First-principles data

tetragonal Cl$_{5}$Cs$_{2}$INiTl in I4/mmm was studied in r2SCAN+rVV10, where its volume equals 30.3 Å³/atom.
Mg2ZnSeS2 in Cmc21 was studied in r2SCAN meta-GGA, where its density equals 3.13 g/cm³, its energy above competing phases equals 36 meV/atom and its cohesive energy equals 3.59 eV/atom.